When RbSiAsS4 in P21/m, #11 is calculated with r²SCAN+rVV10 shifted to the HSE06 gap, the absorption threshold for vertical transitions at α = 1 μm⁻¹ is 3.21 eV, the calculated optical absorption onset relative to E_g is 0.28 eV, the absorption threshold for vertical transitions at α = 10 μm⁻¹ is 3.53 eV, the direct optical absorption coefficient α at λ = 589 nm is 0.00 per μm and the ideal PCE at 0.5 μm absorber thickness (direct transitions only) is 2.7 %.